We ran DFT (r2SCAN) on an O atom (bonded to 3 In; to 4 In without the defect; 2.15 Å from the defect) at interstitial H (charge -1; as a hydroxyl; nearest metals In at 2.7 Å, In at 2.9 Å, In at 2.9 Å, In at 3.0 Å and In at 3.2 Å) in amorphous In2O3 (remark: not checked against measurements; a learned potential made the glass; the structure isn't a minimum in HSE06; it may ionize in a larger cell; metals trap two of the electrons, and in HSE06 such forms are almost never as stable as charge +1; includes a lasting rearrangement of the glass; without the cell's charged background, about 0.2 eV higher per unit of positive charge; with the core hole its sign may differ) and found that its initial-state contribution to the O 1s binding energy shift from the average over O atoms in the defect-free film is -0.60 eV and its initial-state O 1s core-level binding energy shift relative to the same atom in the defect-free structure is -0.58 eV.

We ran r²SCAN+rVV10 on the etch step (*Si)2(*SiF)GeF + F2(g) → (*Si)2GeF2 + *SiF2 (F2 breaking the Ge-Si dimer bond) on F-terminated Si0.5Ge0.5(100)-(2×1) surface with one F per dimer atom (1.22 nm² cell, Ge site starting with one 1.74 Å bond to F and 2.40, 2.41 and 2.46 Å bonds to Si) (remark: one random arrangement of the alloy) and found that its zero-point energy correction to the reaction energy, from separated reactants to product is 0.07 eV.

We ran r²SCAN+rVV10 on the reaction Si-CH3 + NH3 → Si-NH2 + CH4 of one molecule with one Si-CH3 bond in amorphous Si36N22C28H54 (SiCN:H, [H] = 39 at.%) (scissile bond of 1.87 Å chosen to give a low-energy transition structure, attacked Si center bearing 2 N and 2 C, departing C bearing 3 H and 1 Si, angled 109°, 110° and 114° from that bond) (remark: the glass is a bond-switching model) and found that its ZPVE contribution to the reactant-complex energy (w.r.t. the infinitely separated molecule and glass) is 0.06 eV, its zero-point energy correction to the transition-state energy relative to the free gas and the empty glass is -0.05 eV and its change in zero-point energy on reaction, from the free gas and the empty glass to the reacted glass and the free by-product is -0.01 eV.

When a full inhibitor layer of 1,2,4-triazole (bound by triazole + OH* → C2H2N3* + H2O) on amorphous Al2O3 with 7.2×10¹⁴ OH/cm² (supercell area 1.11 nm², surface density 2.7 molecules per nm²) is calculated with ωB97M-V//r²SCAN+rVV10 (remark: r2SCAN+rVV10 missed its lab check on layers' densities and losses; another form might fill its gaps; one patch of a glass that a learned potential made; sensitive to the site; some protons have moved; the slab has a lower form), the reaction energy per molecule, averaged over the layer is -0.52 eV and the reaction energy for refilling the vacancy left by the most weakly bound molecule is -0.38 eV.

We ran ωB97M-V/SMD//B3LYP-D4 on intermediate 2 of the Ge(OH)F2-OGe(OH)3 + OH⁻ reaction in water (Ge–O scission, cluster model of GeO2) (3 further explicit waters, etchant at 1 mol/L, associative path; at this point: adduct) and found that its Ge-O Wiberg bond order (bond to the leaving group) is 0.78, its partial charge on the central Ge from IAO population analysis is 1.83 e and its leaving O atom charge (IAO) is -0.95 e.

When La-doped polar orthorhombic Hf0.5Zr0.5O2 (Pca2₁) with La on 6.25% of cation sites and charge-compensating vacancies on 1.56% of O sites (lattice-matched to the polar phase's (111) plane under -1% biaxial strain, own minimum-energy orientation, cation disorder from a single Hf15Zr15La2O63 SQS) is calculated with DFT (PBEsol) (remark: not checked against measurements), the shortest cell edge in the pseudocubic setting is 5.045 Å, the second-longest pseudocubic lattice parameter is 5.095 Å and the largest pseudocubic lattice parameter is 5.244 Å.

When the gas-phase dissociative electron attachment e⁻ + SiF(OH) → SiF⁻ + OH is calculated with r²SCAN-D4//ωB97X-D3(BJ) (remark: not checked against measurements), the 0 K thermochemical limit for the reaction is 4.33 eV.

We ran DFT (r2SCAN) on t-phase ZrO2 (space group P42/nmc) with 6.25 cation% Ge (lattice-matched to the polar phase's (111) plane under 0% biaxial strain, own minimum-energy orientation, cation disorder from a single Zr30Ge2O64 SQS) (remark: not checked against measurements) and found that its mean electronic dielectric constant is 5.00.

We ran scalar-relativistic r²SCAN on an isolated neutral Sc–Nb atom pair (lowest state found, head-on (180° c.m. scattering), c.m. energies) (remark: not checked against measurements) and found that its r_min at 1 eV is 1.709 Å, its r_min at 3 eV is 1.625 Å, its r_min at 10 eV is 1.475 Å, its r_min at 30 eV is 1.284 Å, its r_min at 100 eV is 1.033 Å and its r_min at 300 eV is 0.806 Å.

We ran r²SCAN ΔSCF on a C–N defect pair (C_{i}–N_{i}) in 4H-SiC (4H polytype, charge +1, on the Si site with 4 C at 1.89 to 1.90 Å and the C site with 4 Si at 1.88 to 1.90 Å, atom: N with 1 C at 1.43 Å and 3 Si at 1.82 to 1.89 Å, part of the defect) (remark: such values missed their lab check) and found that its N 1s core-level binding energy shift relative to substitutional N on the C site in charge state +1 is 0.06 eV, its initial-state component of the N 1s XPS chemical shift, referenced to nitrogen substituting for carbon in the +1 charge state is -0.24 eV and its final-state contribution to the N 1s core-level shift relative to N on the C site in charge state +1 is 0.30 eV.

We ran LAK on r²SCAN geometries on an In atom (bonded to 5 O; 3.57 Å from the defect) at an O vacancy holding one H (charge +1; as H on metal; the missing O was bonded to 2 In, 1 Ga and 1 Zn; nearest metals Zn at 2.0 Å, In at 2.1 Å, Ga at 2.3 Å, In at 2.5 Å and Zn at 3.2 Å) in amorphous In-Ga-Zn oxide (In:Ga:Zn = 3:1:2) (remark: such values missed their lab check, which had only other elements; a learned potential made the glass) and found that its quadrupole coupling constant C_Q of ¹¹⁵In is -233 MHz.

When the reaction GeH4(g) + Cl* → H* + GeH3Cl(g) (exchange with a surface group; the two bonds swap partners) at a surface Si atom on Cl-terminated Si(001)-(2×1) under +3.0% in-plane strain (cell cross-section 2.51 nm² parallel to the surface) is calculated with transition-state theory on RPBE//r²SCAN+rVV10 (remark: not checked against measurements), the log10 of the reaction rate per free site in s⁻¹ from the gas at 1 Torr and 400 °C is -13.0, the log10 of the reaction rate per free site in s⁻¹ from the gas at 1 Torr and 600 °C is -9.2, the log10 of the reaction rate per free site in s⁻¹ from the gas at 1 Torr and 800 °C is -6.8 and the log10 of the reaction rate per free site in s⁻¹ from the gas at 1 Torr and 1000 °C is -5.1.

When a Hf monovacancy (V_{Hf}) in zircon-type HfSiO4 (N↑ − N↓ equivalent to 0 μB at q = -2 and 1 μB at q = -3) is calculated with DD-r²SCAN (remark: a lower electronic state was found; one charge is never the lowest (negative U); one vibration describes it poorly; such values missed their lab check), the Huang–Rhys factor S for relaxation in charge state -2 from the geometry of charge state -3 is 31, the ħΩ (charge -2, -2/-3 configuration coordinate) is 97 meV, the Huang–Rhys factor S for relaxation in charge state -3 from the geometry of charge state -2 is 150 and the ħΩ (charge -3, -2/-3 configuration coordinate) is 34 meV.

We ran ωB97M(2)//PBE0-D3(BJ) on the gas-phase reaction Zn(C2H5)Cl → ZnHCl + C2H4 (remark: the same calculation in ωB97M-V missed its lab check on main-group barriers) and found that its enthalpy of activation at 298 K for a single step is 219.6 kJ/mol.

We ran r²SCAN-D4//ωB97X-D3(BJ) on the gas-phase ion-pair formation e⁻ + V(SH)4 → V(SH)3⁺ + SH⁻ + e⁻ (remark: not checked against measurements) and found that its 0 K thermochemical limit for the reaction is 8.62 eV.

When the gas-phase dissociation SiMeCl2⁻ → SiCl2 + CH3⁻ is calculated with ωB97M-V//ωB97X-D3(BJ) (remark: not checked against measurements), the ΔE_diss(0 K) is 4.14 eV.